We ran rigid-ion Morse (force field) on orthorhombic LiZn2ScO4 in Ama2 (remark: doubtful: it relaxed to a cell whose proportions differ from the given one's by over 8%) and found that its bulk modulus B_0 is 109 GPa.

When tetragonal FeNiAl2 in P4/mmm is calculated with GAM, the atomic volume is 11.8 A^3/atom.